{"compound": "(111)-stacked superlattice of perovskite-structured SrTiO3 and BaTiO3", "system": "alternating 1 and 3 cation layers, zero-stress cell, space group R3m, pseudocubic axes a ≤ b ≤ c, single domain, 0 K, constant strain", "method": "DFT (PBEsol)", "remark": "the same calculation in r2SCAN+rVV10 missed its lab check; the cell is polar, so this may be a frozen ferroelectric's response; omits the quantum motion that keeps real SrTiO3 non-polar", "dielectric constant perpendicular to the layers from a finite difference between ±1 MV/cm": 46.9, "polarization induced by 1 MV/cm (normal to the layers, in the stiffer sense) [μC/cm²]": 3.63, "energy density stored at 1 MV/cm (normal to the layers, in the stiffer sense) [J/cm³]": 1.75, "polarization induced by 1 MV/cm (normal to the layers, in the softer sense) [μC/cm²]": 4.50, "energy density stored at 1 MV/cm (normal to the layers, in the softer sense) [J/cm³]": 2.34}
{"compound": "low-cristobalite SiO2(101) with 4.9 single silanol groups per square nanometre", "system": "reaction O-SiH2(NHtBu)* + H2O + H2O → O-SiH2(OH)* + tBuNH2 + H2O (co-reactant's ligand exchange; following O-H* + SiH2(NHtBu)2 → O-SiH2(NHtBu)* + tBuNH2; the grafted Si is bonded to one O of the surface), 1.63 nm² surface cell", "method": "rev-vdW-DF2//r²SCAN+rVV10", "remark": "r2SCAN+rVV10 missed its lab check on barriers; a higher saddle may lie on the way; a lower path may exist", "forward reaction barrier from the adsorbed state [eV]": 0.82, "transition-state energy relative to the separated reactants [eV]": -0.35, "reverse barrier from the adsorbed products [eV]": 0.84, "max(E_j − E_i) over all states i and later states j of the reaction path, including the desorbed state [eV]": 1.10}
{"compound": "AlN(0001), with NH2 on three in four of the top Al atoms and NH3 on the rest", "system": "reaction N-H* + MoOCl4 → N-MoCl4(OH)*, 1.00 nm² cell, gas at 10 Pa", "method": "transition-state theory on HSE06-D3(BJ)//r²SCAN+rVV10", "remark": "r2SCAN+rVV10 missed its lab check on sticking probabilities; an electron probably moves on adsorption; its electronic state is in doubt; other bonds change too; the adsorbed molecule is an ion; the polar slab has an unscreened field; the product can fall back, so it assumes a further step that takes 1 s; with estimated vibrations", "common logarithm of the net per-site reaction rate in s⁻¹ at 150 °C, competition from other reactions ignored": -2.3, "common logarithm of the net per-site reaction rate in s⁻¹ at 250 °C, competition from other reactions ignored": -4.3, "common logarithm of the net per-site reaction rate in s⁻¹ at 350 °C, competition from other reactions ignored": -5.9, "common logarithm of the net per-site reaction rate in s⁻¹ at 450 °C, competition from other reactions ignored": -7.0}
{"compound": "polar orthorhombic (Pca21) Hf0.5Zr0.5O2 with Lu on 6.25% of the cation sites and compensating vacancies on 1.56% of the O sites", "system": "(001) film at 0% biaxial strain, one quasi-random Hf15Zr15Lu2O63 cell, single domain, axis 1 the long one and 3 along the polarization as counted from fluorite", "method": "r²SCAN+rVV10", "remark": "not checked against measurements", "d33,f along the film normal [pm/V]": -3.50}
{"compound": "N dangling bond (back-bonded to two Si atoms) with added H near the Si4O5N2/Si(001) interface", "system": "z = 4.5 Å into amorphous Si4O5N2, with z = 0 at interface 2", "method": "HISS", "remark": "one site in one model; a lower structure may be missing; not checked against measurements", "energy released on binding a free H atom, with the defect in charge state 0 both before and after [eV]": 5.06, "energy required to remove H as a free atom with E_F at the top of the Si valence band [eV]": 5.00, "binding energy E_b with respect to a free H atom (E_F at Si mid-gap, E_b > 0 if bound) [eV]": 4.30, "H detachment energy to a free atom (electron chemical potential at the Si conduction band bottom, positive if bound) [eV]": 3.59}
{"compound": "polar o-phase (Pca21) ZrO2(001) with RhAl(110) top and bottom contacts shorted together", "system": "8 cation monolayers, single-domain state, abrupt contacts to CsCl-type RhAl strained onto the film, P defined relative to centrosymmetric cubic fluorite", "method": "r²SCAN+rVV10", "remark": "not checked against measurements", "second in-plane principal strain ε_2 of the electrode lattice-matched to the film (tension positive) [%]": 2.3, "maximum principal strain of the electrode matched to the film (tensile positive) [%]": 4.1}
{"compound": "one Ca atom on free-standing monolayer 1H-TaS2 with two S vacancies, one in each face and as close as they can be", "method": "r²SCAN+rVV10 on rev-vdW-DF2 geometries", "remark": "this method missed its lab check; noisy, as this method makes the sheet falsely magnetic; a lower state that displaces an atom of the sheet isn't counted", "E_ads at the most favorable site, referenced to the isolated atom, positive for binding [eV]": 4.85, "energy change from an adatom on the pristine sheet to the most stable site [eV]": 0.14}
{"compound": "amorphous In-Zn mixed oxide with a molar In-to-Zn ratio of 5:1", "system": "In atom (neighbours O at 2.03, 2.11, 2.13 and 2.18 Å; nearest metal In at 3.23 Å; 2.34 Å from the defect) at an O vacancy (charge +1; the missing O was bonded to 3 In; nearest metals In at 2.0 Å, In at 2.0 Å, In at 2.3 Å, Zn at 3.4 Å and Zn at 3.5 Å)", "method": "LAK on r²SCAN geometries", "remark": "a learned potential made the glass; it may ionize in a larger cell; this form is never the stable one in HSE06", "spin-up minus spin-down s-electron count in the atomic PAW sphere [electrons]": 0.012, "p-orbital spin population in the atom's PAW sphere [electrons]": 0.002, "d-projected spin population within the atomic PAW sphere [electrons]": 0.004}